Task: estimate the LAK on r2SCAN geometries result for an In atom (neighbours O at 2.13, 2.15, 2.16, 2.18, 2.19 and 2.50 Å; nearest metal Zn at 2.98 Å; 4.76 Å from the defect) at an O vacancy (charge +1; the missing O was bonded to 1 In and 2 Zn; nearest metals Zn at 1.7 Å, In at 1.9 Å, Zn at 2.3 Å, In at 3.3 Å and Zn at 3.3 Å) in amorphous InGaZnO4 (cooled at 270 K/ps) (remark: not checked against measurements; a learned potential made the glass; it may ionize in a larger cell; the isotropic part lacks core polarization; this form is never the stable one in HSE06).
Answer: isotropic ¹¹⁵In hyperfine coupling 116 MHz, principal ¹¹⁵In hyperfine value (smallest in size) 114 MHz, principal ¹¹⁵In hyperfine value (middle in size) 114 MHz and principal ¹¹⁵In hyperfine value (largest in size) 121 MHz

Task: estimate the r2SCAN meta-GGA result for a Zn atom (bonded to 5 O; 2.69 Å from the defect) at an O vacancy (charge 0; the missing O was bonded to 3 In and 1 Zn; nearest metals In at 1.9 Å, In at 2.0 Å, In at 2.4 Å, Zn at 2.7 Å and Ga at 3.6 Å) in amorphous multicomponent oxide with In, Ga and Zn cations in a mole ratio of 4:1:1 (remark: not checked against measurements; a learned potential made the glass; it may ionize in a larger cell; with the core hole its sign may differ).
Answer: initial-state Zn 1s binding-energy shift (relative to its element's mean in the defect-free film) -0.21 eV and initial-state Zn 1s binding-energy shift (relative to the same atom without the defect) 0.19 eV